Calculated properties

Within r²SCAN+rVV10, Fm-3m GeTe(110) on Pm-3m CsCl(110) is found to have a work of interfacial separation of 0.32 J m⁻², a shortest distance across the interface of 3.34 angstrom and an interface dipole of 0.95 eV. Within r²SCAN+rVV10, Rh (111) on a C49-structured TiSi$_2$ (111) substrate (remark: this method failed its lab check) is found to have a work of separation (WoS) of 4.42 J m⁻² and a W$_{adh}$ (upper limit 2 × metal surface energy) of 4.42 J m⁻². Within r²SCAN+rVV10, P42/mnm CrO2(100) on C2/m NbSb2(20-1) is found to have a work of interfacial separation of 1.78 J m⁻², a shortest distance across the interface of 1.85 angstrom and a Φ(CrO$_2$) − Φ(NbSb$_2$) of 1.73 eV. Within r²SCAN+rVV10, a film of TiC (100) (Fm$\bar{3}$m) on Mo$_2$N (001) (I4$_1$/amd) is found to have a work of interfacial separation of 4.73 J m⁻², a shortest distance across the interface of 2.08 angstrom and a Φ(TiC) − Φ(Mo$_2$N) of 0.84 eV.